MACE-MPA-0 (machine-learned potential) gives MoWSi<sub>2</sub>C<sub>4</sub> [P3m1] an E<sub>form</sub> of 0.09 eV per atom. GGA-PBEsol predicts that GaZnTi [P-6m2] has a mean density of states in a window of roughly ±0.4 eV centred on E<sub>F</sub> of 0.480 states/eV per atom. HISS gives S substituting for Te in a sheet of Zr3Se4Te2 (25% S) a conduction band minimum below the vacuum level of 4.94 eV. BEEF-vdW gives the (0001) surface of Ni [R-3m] (film thickness 12.0 Å) (remark: doubtful: it includes the strain energy of another functional's geometry) a surface formation energy of 1.86 J m-2. Measurements on Ni (Fm-3m) find a mean surface energy of 1.82 J/m². GGA-PBEsol gives Si4CSn2Ge [Cm] an E<sub>form</sub> of 0.42 eV per atom. HSE12 gives Al<sub>4</sub>Au<sub>3</sub>AgS<sub>2</sub>Te<sub>6</sub> [P1] a calculated band gap of 2.29 eV. HSE gives Hg<sub>2</sub>Cu<sub>4</sub>Si<sub>2</sub>S<sub>4</sub>TeSe<sub>3</sub> [P1] an energy relative to the composition-weighted average of Cu<sub>2</sub>HgSiS<sub>2</sub>Se<sub>2</sub> and Cu<sub>2</sub>HgSiS<sub>2</sub>Te<sub>2</sub> in their C2 forms of 5.353 meV per atom. r²SCAN predicts that SbVO4 [I41/a] has an orientationally averaged effective hole mass (harmonic average) of 0.865 m_e. MACE-MPA-0 (machine-learned potential) predicts that the (010) surface of AgW<sub>7</sub> [Cmmm] (film thickness 6.6 Å) has a surface formation energy of 2.70 J m-2. HSE gives the (010) surface of MnOF2 [P21/c] (9.8 Å film) a largest local magnetic moment (spin contribution) of 4.113 μB. TASK predicts that Ni<sub>3</sub>Si [I4/mmm] has a calculated band gap of 0.00 eV. Experiment gives Ni3Si (Pm-3m) a band gap of 0 eV (metallic, no gap). r²SCAN gives a Si<sub>Ge</sub> center in Ag<sub>3</sub>Ca<sub>4</sub>Ge [R-3m] (1 of 4 replaced) a lattice parameter along the a axis of 5.150 Å, a cell parameter along the c axis of 25.61 Å, an average distance from the dopant site to its 8 nearest neighbors of 3.126 Å and a relative change in volume per atom of -0.136 %. r²SCAN gives the (010) surface of FeCr2Se4 [C2/m] (5.4 Å film) a work function φ of 5.35 eV. evGW@r²SCAN predicts that Ga<sub>2</sub>In<sub>2</sub>SeTe<sub>3</sub> [P3m1] (remark: doubtful) has a calculated largest energy gap near the Fermi level of 0.214 eV and a calculated occupied-unoccupied gap of 0.214 eV. GGA-PBEsol predicts that a Si<sub>Ga</sub> center in GaRu<sub>5</sub>Ti<sub>4</sub> [P4/mmm] (1 of 4 replaced) has a substitutional energy of -0.72 eV. r²SCAN gives Ag<sub>6</sub>Cu<sub>2</sub>Pd [Immm] a ρ of 10.29 g/cm3, a mean nearest-neighbor separation of 2.777 Å, a lattice parameter along the a axis of 3.942 Å, a b-axis lattice constant of 8.469 Å, a cell parameter along the c axis of 8.511 Å and a mean Cu–neighbor distance (12 nearest neighbors) of 2.804 Å. r²SCAN gives a Cd<sub>Ga</sub> center (site 3 of 4) in Ga<sub>8</sub>Ni<sub>4</sub>Ca [C2/m] (1 of 16 replaced) a substitutional energy of 0.75 eV. MS2 predicts that the (110) surface of B-Ta<sub>2</sub>O<sub>5</sub> [C2/c] (film thickness 9.1 Å) has an ionization potential (IP) of 6.71 eV. GGA-PBEsol gives the (11-20) surface of Sc<sub>2</sub>PAs [R-3m] (film thickness 5.6 Å) a work function φ of 4.25 eV. GGA-PBEsol gives FeTa [Pm-3m] a net spin moment of 0.44 μ_B/atom. BEEF-vdW predicts that the (100) surface of MnMgSi [P4/nmm] (film thickness 3.8 Å) (remark: doubtful: it includes the strain energy of another functional's geometry) has a surface formation energy of 1.52 J m-2. HSE gives Cu<sub>7</sub>Pt<sub>4</sub>Co [P2/m] (remark: doubtful: it includes the strain energy of another functional's geometry) an E<sub>form</sub> of -0.19 eV per atom. vdW-DF3-opt2 gives the (100) surface of Mo<sub>3</sub>W<sub>2</sub>V<sub>3</sub> [Immm] (film thickness 7.7 Å) a work function φ of 4.31 eV. GGA-PBEsol predicts that the (110) surface of Au5Zn2 [C2/c] (9.1 Å film) has a work function φ of 4.91 eV.